Computed values

| Compound | Case | Method | Remark | Result |
|---|---|---|---|---|
| amorphous SiO₂ surface bearing 4.1 OH groups per nm² | reaction O-H* + Zr(NMe2)4 → O-Zr(NMe2)3* + HNMe2 (Zr(NMe2)4 = tetrakis(dimethylamido)zirconium) at a full inhibitor layer of (dimethylamino)trimethylsilane (bound by SiMe3(NMe2) + H* → SiC3H9* + C2H7N; 2.8 per nm²), less one molecule per cell,, 10 Pa gas pressure, 1.45 nm² cell | transition-state theory on ωB97M-V//r2SCAN+rVV10 | not checked against measurements; from a constrained structure, not a true saddle; one patch of a glass that a learned potential made; the slab has a lower form; with estimated vibrations | Arrhenius activation energy of the reaction from the adsorbed state (250 °C) 0.18 eV; log10 of the rate constant of the reaction from the adsorbed state in s⁻¹ (250 °C) 8.1; log10 of the reverse rate constant in s⁻¹ (250 °C) -0.2; log10 of the reaction probability per collision (250 °C) -3.8 |
| bare W(110) surface | reaction HfCp(NMe2)3 → C11H22HfN3* + H* (by C-H scission; HfCp(NMe2)3 = (cyclopentadienyl)tris(dimethylamido)hafnium) at a full inhibitor layer of trichloro(propyl)silane (bound by Si(nPr)Cl3 → SiC3H7* + 3 Cl*; 1.3 per nm²), less one molecule per cell,, 10 Pa gas pressure, 1.48 nm² cell | transition-state theory on optB88-vdW//r2SCAN+rVV10 | not checked against measurements; an unconfirmed saddle; the inhibitors move aside, over an unknown barrier; with estimated vibrations | Arrhenius activation energy of the reaction from the adsorbed state (250 °C) 0.34 eV; log10 of the rate constant of the reaction from the adsorbed state in s⁻¹ (250 °C) 9.8; log10 of the reverse rate constant in s⁻¹ (250 °C) 1.7; log10 of the reaction probability per collision (250 °C) 0.0 |
| pristine TiN(100) | reaction [C6H5N]H* + MoCp2H2 → [C6H5N]MoH(C5H5)2* + H2 (MoCp2H2 = bis(cyclopentadienyl)dihydridomolybdenum) at a full inhibitor layer of aniline (bound by aniline → C6H6N* + ½ H2; 4.5 per nm²), less one molecule per cell,, 10 Pa gas pressure, 1.78 nm² cell | transition-state theory on optB88-vdW//r2SCAN+rVV10 | not checked against measurements; a higher saddle may lie on the way; a spectator ligand has slipped on or left its metal; an unconfirmed saddle; with estimated vibrations | Arrhenius activation energy of the reaction from the adsorbed state (250 °C) 3.50 eV; log10 of the rate constant of the reaction from the adsorbed state in s⁻¹ (250 °C) -21.4; log10 of the reaction probability per collision (250 °C) -32.7 |
| a-Si₃N₄ with 4.3 NH₂/nm² and 4.3 NH/nm² | reaction [C4H10O3Si]H* + HfCp(NMe2)3 → [C4H10O3Si]Hf(C5H5)(NMe2)2* + HNMe2 (HfCp(NMe2)3 = (cyclopentadienyl)tris(dimethylamido)hafnium) at a full inhibitor layer of butyltrihydroxysilane (bound by Si(nBu)(OH)3 + NH2* → SiC4H11O3* + NH3; 3.4 per nm²), less one molecule per cell,, 10 Pa gas pressure, 1.16 nm² cell | transition-state theory on rev-vdW-DF2//r2SCAN+rVV10 | not checked against measurements; its edge-sharing tetrahedra may be unusually reactive; one patch of a glass that a learned potential made; the reference layer relaxed to a lower form; the slab has a lower form; with estimated vibrations | Arrhenius activation energy of the reaction from the adsorbed state (250 °C) 0.09 eV; log10 of the rate constant of the reaction from the adsorbed state in s⁻¹ (250 °C) 10.4; log10 of the reverse rate constant in s⁻¹ (250 °C) 9.0; log10 of the reaction probability per collision (250 °C) 0.0 |
| bare Ru(0001) surface | reaction Ru(EtCp)2 → C14H17Ru* + H* (by C-H scission; Ru(EtCp)2 = bis(ethylcyclopentadienyl)ruthenium) at a full inhibitor layer of 1,2,4-triazole (bound by triazole → C2H3N3*; 3.8 per nm²), 10 Pa gas pressure, 1.57 nm² cell | transition-state theory on rev-vdW-DF2//r2SCAN+rVV10 | not checked against measurements; an unconfirmed saddle; the inhibitors move aside, over an unknown barrier; with estimated vibrations | Arrhenius activation energy of the reaction from the adsorbed state (250 °C) 0.75 eV; log10 of the rate constant of the reaction from the adsorbed state in s⁻¹ (250 °C) 5.6; log10 of the reverse rate constant in s⁻¹ (250 °C) 9.2; log10 of the reaction probability per collision (250 °C) -6.9 |
| amorphous Al₂O₃ surface bearing 7.2 OH groups per nm² | reaction O-[C3H9Si]* + Mo(NtBu)2(NMe2)2 → O-Mo(NtBu)2(NMe2)* + [C3H9Si]NMe2 (Mo(NtBu)2(NMe2)2 = bis(tert-butylimido)bis(dimethylamido)molybdenum) at a full inhibitor layer of (dimethylamino)trimethylsilane (bound by SiMe3(NMe2) + H* → SiC3H9* + C2H7N; 2.7 per nm²), 10 Pa gas pressure, 1.11 nm² cell | transition-state theory on ωB97M-V//r2SCAN+rVV10 | not checked against measurements; crowded by its periodic images; one patch of a glass that a learned potential made; the slab has a lower form; with estimated vibrations | Arrhenius activation energy of the reaction from the adsorbed state (250 °C) 2.11 eV; log10 of the rate constant of the reaction from the adsorbed state in s⁻¹ (250 °C) -10.2 |
| amorphous HfO₂ surface bearing 6.7 OH groups per nm² | reaction O-H* + MoO2Cl2 → O-MoO2Cl* + HCl at a full inhibitor layer of acetylacetone (enol) (bound by Hacac + OH* → C5H7O2* + H2O; 3.3 per nm²), less one molecule per cell,, 10 Pa gas pressure, 1.19 nm² cell | transition-state theory on HSE06-D3(BJ)//r2SCAN+rVV10 | not checked against measurements; from a constrained structure, not a true saddle; one patch of a glass that a learned potential made; the products lie above the transition state; with estimated vibrations | Arrhenius activation energy of the reaction from the adsorbed state (400 °C) 0.34 eV; log10 of the rate constant of the reaction from the adsorbed state in s⁻¹ (400 °C) 10.6; log10 of the reaction probability per collision (400 °C) 0.0 |